Within PET-OMat-S (machine-learned potential), WV7N8 (space group P-3m1) is found to have a lowest Γ-point phonon frequency excluding acoustic modes (imaginary reported as negative) of 55.20 cm-1.
fct CoPt was studied in PBE, where its lowest Γ-point phonon frequency excluding acoustic modes (imaginary reported as negative) equals 151.9 cm-1.
CdInGaTe4 (space group P222) was studied in PBEsol+D3(BJ), where its lowest Γ-point phonon frequency excluding acoustic modes (imaginary reported as negative) equals 40.96 cm-1.
Within WC, 2H-AlP is found to have a lowest Γ-point phonon frequency excluding acoustic modes (imaginary reported as negative) of 98.35 cm-1.
Bi2CoAlO6 (space group R3) was studied in MACE-MPA-0 (machine-learned potential), where its lowest Γ-point phonon frequency excluding acoustic modes (imaginary reported as negative) equals 86.38 cm-1.
WMoN2 (space group Pmm2) (+0.75% uniaxial strain along [010]) was studied in r²SCAN, where its lowest Γ-point phonon frequency excluding acoustic modes (imaginary reported as negative) equals 95.71 cm-1.
ordered GaSe0.75S0.25 (space group P3m1) was studied in SevenNet-0+D3(BJ) (machine-learned potential), where its lowest Γ-point phonon frequency excluding acoustic modes (imaginary reported as negative) equals 17.47 cm-1.
Within MACE-MPA-0 (machine-learned potential), Ti4CoNi3Si4 (space group Pm) is found to have a lowest Γ-point phonon frequency excluding acoustic modes (imaginary reported as negative) of 118.0 cm-1.